First-principles data

single Y adatom on the Ru(0001) surface | transition-state theory on PBEsol with r2SCAN+rVV10's prefactor (remark: the same calculation in r2SCAN+rVV10 missed its lab check on barriers) | site-to-site jump frequency per path along the easiest direction at 25 °C 1e+09 s⁻¹ | site-to-site jump frequency per path along the easiest direction at 100 °C 4.7e+09 s⁻¹ | site-to-site jump frequency per path along the easiest direction at 250 °C 2.6e+10 s⁻¹ | site-to-site jump frequency per path along the easiest direction at 400 °C 6.8e+10 s⁻¹
one Al adatom on strained Ag(111) (ε<sub>xx</sub> = ε<sub>yy</sub> = +1.5%) | transition-state theory on RPBE with r2SCAN+rVV10's prefactor (remark: not checked against measurements; only a scale, as the barrier is under 3 kT) | site-to-site jump frequency per path along the easiest direction at 25 °C 7.4e+11 s⁻¹ | site-to-site jump frequency per path along the easiest direction at 100 °C 9.6e+11 s⁻¹ | site-to-site jump frequency per path along the easiest direction at 250 °C 1.3e+12 s⁻¹ | site-to-site jump frequency per path along the easiest direction at 400 °C 1.5e+12 s⁻¹
a single Mn adatom on Rh(111) under 1.5% of biaxial compression | transition-state theory on RPBE with PBEsol's prefactor (remark: not checked against measurements; only a scale, as the barrier is under 3 kT) | site-to-site jump frequency per path along the easiest direction at 250 °C 2.1e+11 s⁻¹ | site-to-site jump frequency per path along the easiest direction at 400 °C 3.5e+11 s⁻¹
single Cu adatom on Al(111) with Ga in a quarter of its top layer | transition-state theory on RPBE with r2SCAN+rVV10's prefactor (remark: not checked against measurements; the adatom is metastable, as it's lower once it enters or rearranges the surface; the added element's arrangement is assumed; only a scale, as the barrier is under 3 kT) | site-to-site jump frequency per path along the easiest direction at 400 °C 2.2e+11 s⁻¹
single Mg adatom on the Ni(100) surface | transition-state theory on r2SCAN+rVV10 with RPBE's prefactor (remark: this method missed its lab check on barriers) | site-to-site jump frequency per path along the easiest direction at 25 °C 4.3e+06 s⁻¹ | site-to-site jump frequency per path along the easiest direction at 100 °C 6.9e+07 s⁻¹ | site-to-site jump frequency per path along the easiest direction at 250 °C 1.6e+09 s⁻¹ | site-to-site jump frequency per path along the easiest direction at 400 °C 9.4e+09 s⁻¹
V/1T-HfS<sub>2</sub> monolayer (single adatom) | transition-state theory on PBEsol with r2SCAN+rVV10's prefactor (remark: the same calculation in r2SCAN+rVV10 missed its lab check on barriers) | site-to-site jump frequency per path along the easiest direction at 25 °C 4.6e-07 s⁻¹ | site-to-site jump frequency per path along the easiest direction at 100 °C 0.0033 s⁻¹ | site-to-site jump frequency per path along the easiest direction at 250 °C 80 s⁻¹ | site-to-site jump frequency per path along the easiest direction at 400 °C 22000 s⁻¹
single Ag adatom on the Nb(110) surface | transition-state theory on PBEsol with r2SCAN+rVV10's prefactor (remark: the same calculation in r2SCAN+rVV10 missed its lab check on barriers) | site-to-site jump frequency per path along the easiest direction at 25 °C 5.8e+07 s⁻¹ | site-to-site jump frequency per path along the easiest direction at 100 °C 4.1e+08 s⁻¹ | site-to-site jump frequency per path along the easiest direction at 250 °C 3.8e+09 s⁻¹ | site-to-site jump frequency per path along the easiest direction at 400 °C 1.3e+10 s⁻¹
single W adatom on Mo(110) with Ge in a quarter of its top layer | transition-state theory on RPBE with r2SCAN+rVV10's prefactor (remark: not checked against measurements; the added element's arrangement is assumed) | site-to-site jump frequency per path along the easiest direction at 25 °C 2.4e-05 s⁻¹ | site-to-site jump frequency per path along the easiest direction at 100 °C 0.061 s⁻¹ | site-to-site jump frequency per path along the easiest direction at 250 °C 460 s⁻¹ | site-to-site jump frequency per path along the easiest direction at 400 °C 64000 s⁻¹
isolated Co atom on Cu(111) precovered with 1/4 monolayer of C | transition-state theory on PBEsol with r2SCAN+rVV10's prefactor (remark: not checked against measurements; the adatom is metastable, as it's lower once it enters or rearranges the surface; functionals disagree on its spin; the added element's arrangement is assumed) | site-to-site jump frequency per path along the easiest direction at 25 °C 2.3e-26 s⁻¹ | site-to-site jump frequency per path along the easiest direction at 100 °C 1.3e-18 s⁻¹ | site-to-site jump frequency per path along the easiest direction at 250 °C 8.5e-10 s⁻¹ | site-to-site jump frequency per path along the easiest direction at 400 °C 6.7e-05 s⁻¹